Simulation summary

PBEsol+D3(BJ) gives the (110) surface of Zn2OSe (I-42d) (3.6 Å film) (remark: doubtful: it includes the strain energy of another functional's geometry) a surface energy of 0.74 J/m2.
DFT (r2SCAN) gives the (110) surface of Fe4PtPd2Ni3 (P4mm) (3.7 Å film) a surface energy of 2.09 J/m2.
r2SCAN-L predicts that the Mg5Zn(110) surface (P4/mmm) (thickness t = 8.9 Å) (remark: doubtful: it includes the strain energy of another functional's geometry) has a surface energy of 0.75 J/m2.
MACE-MPA-0 (machine-learned potential) gives the Pd2SiY(100) surface (Pnma) (thickness t = 7.3 Å) a surface energy of 1.49 J/m2.
DFT (PBEsol) gives the Ca2Ga6Zn(110) surface (C2/m) (thickness t = 5.0 Å) a surface energy of 0.81 J/m2.
DFT (LDA) gives the SbSc2(101) surface (P4/nmm) (thickness t = 7.3 Å) (remark: doubtful: it includes the strain energy of another functional's geometry) a surface energy of 1.57 J/m2.
DFT (PBEsol) gives the AsRhTe(001) surface (P2_13) (thickness t = 12.3 Å) a surface energy of 1.05 J/m2.
DFT (PBEsol) gives the (010) surface of Mn2HfWO8 (Cmmm) (10.5 Å film) (remark: not the ground state) a surface energy of 0.28 J/m2.